Simulation summary

According to r2SCAN+rVV10, a free-standing (111) film of 2 cation layers cut from monoclinic (P21/c) Hf0.5Zr0.5O2 (Hf and Zr in alternate planes, with 4 H2O taken up on each face per 49 Å² cell) (remark: not checked against measurements; sensitive to the arrangement of H) has an effective coordination number in cation layer 1, counted from the surface with the higher vacuum level of 6.6 and an effective coordination number in cation layer 2, counted from the surface with the higher vacuum level of 6.6.
According to B3LYP-D4/C-PCM, the first transition state (TS1) along the pathway by which HF breaks the Si–N bond of Si(OH)3-N(CH3)2 (a cluster representing SiCN) in water (3 further explicit waters, etchant at 1 mol/L, associative path; at this point: Si-F forms) has a Si(central)–N(leaving) bond length of 1.889 Å, an imaginary frequency (absolute value) of 162 cm-1, a r(Si–F, forming) of 2.374 Å and a ∠(incoming group···central atom–leaving group) of 180 °.
According to r2SCAN+rVV10, a free-standing (111) film of 4 cation layers cut from polar orthorhombic (Pca21) HfO2 (polar axis c, with 4 H2O taken up on each face and 1 × (H⁺ taken off on the positive face and H⁺ added on the negative face) per 45 Å² cell) (remark: not checked against measurements) has a polar displacement in the middle of the film as a fraction of the bulk value, along the bulk displacement direction of 102 %, a magnitude of the in-plane relative cation–anion displacement in the middle of the slab of 0.229 Å and a surface-normal component of the polar displacement at mid-thickness (cations vs. anions, toward the positive face) of 0.182 Å.
According to RPBE//r2SCAN+rVV10, the reaction N-SiH3* + NH2 → N-SiH2* + NH3 (hydrogen abstraction by a radical; following N-H* + SiH3(NiPr2) → N-SiH3* + HNiPr2; the grafted Si is bonded to one NH of the surface) on (0001) surface of β-Si3N4 covered with NH2 (6.0 nm⁻²) and NH (6.0 nm⁻²) (periodic cell with a 1.50 nm² cross section) (remark: not checked against measurements) has an activation energy from the adsorbed state of -0.02 eV, a TS energy relative to isolated reactants of 0.00 eV, a reverse barrier from the adsorbed products of 0.99 eV and an overall Ea (max. rise from any state to a later state, incl. desorption) of 0.02 eV.
According to HISS, F on O's site in amorphous In-Ga-Zn oxide (In:Ga:Zn = 1:3:2) (at an O site originally bonded to Ga at 1.84 Å, Zn at 1.88 Å, In at 2.22 Å) (remark: a learned potential made the glass; not checked against measurements; one site in one model) has a trap depth Ec − Et (+/−) of -0.19 eV.
According to HSE06 on r2SCAN geometries, an O atom (bonded to 2 In and 1 Zn at 1.92 to 2.13 Å) in low-density amorphous structure of InGaZnO4 at 4.75 grams per cubic centimetre (defect-free, melt-quenched sample 7) (remark: such values missed their lab check; a learned potential made the glass) has a C_Q(¹⁷O) of -5.34 MHz.
According to binary-encounter-Bethe (BEB) theory on Hartree-Fock orbitals with an ωB97M-V threshold, gaseous InI3 (name: indium triiodide) (remark: not checked against measurements) has an electron-impact TICS at 70 eV of 18.4 Å², an electron-impact TICS at 100 eV of 16.9 Å², an electron-impact TICS at 200 eV of 12.6 Å², an electron-impact TICS at 500 eV of 7.11 Å² and an electron-impact TICS at 1000 eV of 4.26 Å².
At the HISS level, an interstitial H atom close to the interface of HfO2/SiO2 with Si0.75Ge0.25(001) pseudomorphically strained to Si (0.6 Å into the amorphous SiO2 from interface 4, the lower (001) face of Si0.75Ge0.25 against SiO2, bonded to 2 Si at charge +1, bonded to 1 Si at charge -1, Fermi level at the VBM of Si0.75Ge0.25, against H2 molecules) (remark: one site in one model; its depth differs with its charge; not checked against measurements) shows a formation energy, charge state +1 of 0.81 eV and a formation energy, charge state -1 of 2.12 eV.